DFT-HSE06 gives CaI₆KSb [P312, trigonal] a computed band gap of 3.14 eV.
DFT-HSE06 predicts that Ba2PdHfO6 [Fm-3m] has a computed band gap of 2.89 eV.